Compound & System & Functional & Remark & Result \\
\hline
amorphous indium gallium zinc oxide with an atomic ratio of In:Ga:Zn = 3:2:1 & Ga atom (bonded to 4 O at 1.85 to 1.91 Å), defect-free, melt-quenched sample 6 & HSE06 on r²SCAN geometries & such values missed their lab check; a learned potential made the glass & ⁷¹Ga NMR quadrupolar coupling parameter C_Q 19.2 MHz \\
gaseous SnF4(PH3) & name: tetrafluoro(phosphine)tin & binary-encounter-Bethe (BEB) theory on G0W0 levels//ωB97X-D3(BJ) & not checked against measurements & electron energy E_max at peak ionization cross section 96 eV \\
amorphous In-Ga-Zn oxide (In:Ga:Zn = 4:1:1) & O atom (of a hydroxyl; neighbours Ga at 1.98 Å (which has 4 O), Zn at 2.05 Å (4 O), In at 2.23 Å (6 O); H at 1.023 Å; 1.02 Å from the defect) at interstitial H (charge +1; as a hydroxyl; nearest metals Zn at 2.4 Å, Ga at 2.5 Å, In at 2.6 Å, In at 2.8 Å and In at 2.9 Å) & r2SCAN meta-GGA & such values missed their lab check; a learned potential made the glass & oxygen-17 quadrupolar coupling C_Q -3.02 MHz; asymmetry ηQ of the quadrupole coupling tensor 0.42 \\
borophosphosilicate glass with three B and two P to 14 Si (modelled as Si28B6P4O75) & reaction Si-O + CH3OH → Si-OCH3 + H-O of one molecule with one Si-O bond, at one 1.6 Å bond picked as typical, with the attacked Si bonded to 4 O, and the leaving O to 2 Si at an angle of 138° to the bond, with the molecule beside it, before it reacts & r²SCAN+rVV10 & the glass is a bond-switching model & Si–O distance for the scissile bond (attacked to departing atom) 1.60 Å; distance from the molecule-derived O to the attacked Si site 4.08 Å; distance of the transferred hydrogen atom from the molecule's oxygen atom 0.97 Å; separation between the departing oxygen and the hydrogen being transferred 5.04 Å \\